| Crystal | Space group | Case | Functional | Remark | Result |
|---|---|---|---|---|---|
| Mn5NiS8 | I-4m2 | Cu substituting for Mn (4-fold site), 1 in 10 | PBEsol | - | density of states within about 0.4 eV of the Fermi level 0.511 states/eV per atom; spin polarisation near the Fermi level -32.77 %; net spin moment of the cell 15.58 μB; largest spin moment on one atom 3.099 μB |
| CdHgZn2Te4 | Pm | - | PBEsol | - | mean distance from Te to its 4 nearest neighbours 2.726 Å |
| A15 Ti3Ir | - | Nb incorporated on the Ti sublattice, site fraction 1/24 | PET-OMat-S (machine-learned potential) | - | substitution energy 0.14 eV |
| VHfNbC3 | P3m1 | (11-20) surface, 7.8 Å film | PBEsol | - | density of states within about 0.2 eV of the Fermi level 0.402 states/eV per atom |
| Na3LiWO5 | P-1 | neutral O vacancy (site 4 of 5), cell size N_atoms = 40 | DD-PBE0 | doubtful | calculated widest gap near the Fermi level 3.429 eV |
| Cd2HgS2Se | Cmc21 | (100) surface, 6.3 Å film | r2SCAN | - | surface energy 0.42 J/m² |
| HfTi7Zn4N4 | Aem2 | pair in the far arrangement | HSE06 | doubtful: it includes the strain energy of another functional's geometry | interaction energy of the pair (negative for attraction) -0.020 eV |
| Hf2TaNbC4 | I4/mmm | neutral Hf vacancy, cell size N_atoms = 32 | HISS | - | density of states within about 0.4 eV of the Fermi level 0.180 states/eV per atom |